DFT results

## Ti3Nb2V2N7 (space group R3m), +2.25% (0001) biaxial strain
GGA-PBEsol results
cell volume per atom: 9.6 A^3/atom

## YHf4Mn5 (space group P4/mmm)
MVS results
net magnetic moment μ: 1.27 μB/atom

## Co2NiPt2 (space group R3m)
r²SCAN results
electronic density of states near the Fermi level (within about 0.2 eV): 0.751 states/eV per atom
near-EF spin polarization: -61.55 %
maximum local spin moment: 2.229 Bohr magnetons

## CsRbK2Cl4 (space group P2/m)
rSCAN results
median energy of optical excitations: 11.13 eV

## BaMg2Ag4 (space group I4/mmm)
GGA-PBEsol results
E_form: -0.22 eV/atom

## Pd8SbP2 (space group C2/m)
r²SCAN results
shortest Pd–X distance (X in the first shell): 2.342 angstrom
d_max from Pd to its first coordination shell: 2.494 angstrom

## La5RuSe4 (space group I4/m)
r²SCAN results
electronic density of states near the Fermi level (within about 0.2 eV): 0.810 states/eV per atom

## CaNiSn (space group P4/nmm)
PBEsol+SOC results
electronic density of states near the Fermi level (within about 0.2 eV): 0.735 states/eV per atom